First-principles data

nickel palladium oxide NiPd3O8 (space group P4332), (110) surface, treated as non-magnetic / DFT-r2SCAN / surface energy per unit area: 1.90 J m⁻²
HfSn2S4 (space group Pnma), (201) surface / r2SCAN+rVV10 / surface energy per unit area: 0.40 J m⁻²
lead bismuth telluride PbBi2Te4 (space group R-3m), temperature: 600, bands: hse06, carriers: holes, doping: 19 / phonons at Γ and the response to a field (r2SCAN+rVV10) / static permittivity entered in the AMSET transport calculation: 87.9 / effective polar phonon frequency in energy units: 15 meV
Ni1 P4 Si3 (space group I-42m) / DFT-r2SCAN / magnetic moment: 0.00 μB per atom
O6 Rb1 Sb1 U1 (space group P41), temperature: 300 / DFT-r2SCAN / LTC in the direction of easiest heat flow at room temperature from the phonon Boltzmann equation at the r2SCAN level: 1.12 W/mK / isotopically pure average lattice thermal conductivity at room temperature (r2SCAN, BTE): 0.98 W/mK / proportion of heat-carrying phonon scattering due to four-phonon interactions in an r2SCAN BTE calculation at room temperature: 10.0 % / cutoff MFP giving half of the total lattice thermal conductivity at room temperature by the BTE with the r2SCAN meta-GGA: 1.2 nm / lattice thermal conductivity along the a axis at room temperature from the Boltzmann transport equation with r2SCAN: 0.89 W/mK / lattice thermal conductivity along the b axis at room temperature (BTE, r2SCAN): 0.89 W/mK
CsCrTiV2O8 (space group Cm) / r2SCAN+U (remark: the magnetic order is undecided) / magnetic moment: 0.38 μB per atom
barium magnesium cadmium arsenide BaMgCdAs2 (space group P4/nmm), carriers: both / DFT-HSE06 / minimum vertical separation between the two highest valence bands near the VBM (HSE06): 0.19 eV / contrast in directionality between electrons and holes with the HSE06 hybrid functional: 51.2 / HSE06 mean effective mass m* of the heavier charge carrier: 0.51 mₑ
gadolinium tantalum oxide GdTaO3 (space group P21) / DFT-r2SCAN / mean atomic volume: 12.9 A^3/atom
As1 Mo2 Sb4 Te2 W1 (space group I4/mmm) / r2SCAN+rVV10 / formation energy from the elements: -0.09 eV per atom
lutetium platinum nitride LuPtN (space group F-43m) / r2SCAN+rVV10 / mean atomic volume: 14.8 A^3/atom
calcium metaborate (CaB2O4) (space group C2/c) / DFT-r2SCAN / crystal density: 2.72 g/cm^3 / energy above the convex hull of competing phases: 23 meV/atom / crystal binding energy relative to isolated atoms: 6.60 eV per atom [expt.: CaB2O4 (calciborite, Pccn): density 2.88 g/cm³]
Cr1 Nd1 O1 S1 Se1 (space group C2/m) / DFT-HSE06 (remark: 4f levels left out) / calculated smallest valence-to-conduction band separation at the same k-point: 1.83 eV
rubidium thallium aluminum oxide RbTlAl2O4 (space group Pmn21) / DFT-r2SCAN / B0: 81 GPa
beryllium telluride (BeTe) (space group P63mc), (11-20) surface / r2SCAN+rVV10 / IP: 5.62 eV
palladium platinum selenide PdPtSe2 (space group P42/m), (001) surface / DFT-r2SCAN / surface energy per unit area: 0.79 J m⁻²
S3 Sc5 Si2 (space group C2/m), spin-orbit: if heavy / phonons alone in r2SCAN, at 300 K / ρph(300 K): 19.23 micro-ohm cm / electron MFP at room temperature (r²SCAN, incl. SOC correction if any): 14.5 nm
Hg2Zn intermetallic (space group I4/mmm) / DFT-r2SCAN / magnetic moment: 0.00 μB per atom
cesium potassium mercury germanide CsKHgGe (space group Pnma) / r2SCAN+rVV10 / magnetic moment: 0.00 μB per atom
As1 In6 P5 (space group P31m), bands: hse06, direction: fastest, kelvin: 300, field: 100, length: 50 / ensemble Monte Carlo (on r2SCAN's valleys corrected by HSE06) / peak electron drift velocity: 2.51 10⁷ cm/s / electric field to reach 90% of the maximum electron drift velocity: 7.2 kV/cm / field Ep at the maximum of the electron velocity-field characteristic: 9.9 kV/cm / drop in electron drift velocity from its peak to its value at twice the peak field: 36 % / drift velocity of electrons in an electric field of 100 kV/cm: 0.75 10⁷ cm/s / ensemble-averaged electron energy at a field strength of 100 kV/cm: 0.867 eV
hafnium tungsten oxide HfW6O14 (space group P3) / r2SCAN+U / B0: 235 GPa
potassium indium antimonide KInSb4 (space group Fdd2), temperature: 300, bands: hse06, carriers: electrons, doping: 19 / phonons at Γ and the response to a field (r2SCAN) / static permittivity entered in the AMSET transport calculation: 22.0 / effective polar phonon frequency in energy units: 7 meV
cesium vanadium selenide Cs5V2Se6 (space group C2/m), (110) surface / DFT-PBEsol / surface energy per unit area: 0.11 J m⁻²
nickel hafnium sulfide NiHf2S4 (space group Cm) / DFT-r2SCAN / magnetic moment: 0.00 μB per atom
lithium nitride (Li3N) (space group Pm-3m) / DFT-r2SCAN / magnetic moment: 0.00 μB per atom
(11-2) beta-ruthenium tetraphosphide surface (space group P-1) / DFT-r2SCAN / vacuum work function: 5.13 eV
magnesium gold oxide MgAu2O4 (space group I41), species: H2 / DFT-r2SCAN / negative of the reaction energy for H2 uptake: 3.06 eV per molecule / first-step H2 uptake by mass: 0.21 %
Cu1 Ge2 P3 (space group Cc), temperature: 600, bands: hse06, carriers: electrons, doping: 19 / r2SCAN's bands fitted to HSE06's (with spin-orbit coupling) / HSE06+SOC band gap of the bands used: 0.64 eV
yttrium gold oxide YAu2O4 (space group I41/a) / DFT-PBEsol / magnetic moment: 0.00 μB per atom
As1 B3 Se2 (space group P-3m1) / r2SCAN+rVV10 / mean atomic volume: 15.4 A^3/atom
cesium mercury germanide Cs2HgGe (space group Cmcm) / r2SCAN+rVV10 / formation energy from the elements: -0.28 eV per atom
LiBe2GaSe4 (space group I-4), temperature: 300 / r2SCAN+rVV10 / r2SCAN BTE lattice thermal conductivity along c at room temperature: 17.42 W/mK
Br7 Cs3 S2 Ti2 (space group Cmcm) / r2SCAN with independent particles and HSE06's gap, at long wavelengths / long-wavelength birefringence in the independent-particle approximation: 0.214 / long-wavelength refractive index (IPA): 2.07